Computed values

AuBa2F2Te2 (space group P-4m2), Br substitutional on Te, 1 of 8 replaced / hybrid DFT (HSE06) (remark: doubtful: it includes the strain energy of another functional's geometry) / ΔE<sub>sub</sub> -1.95 eV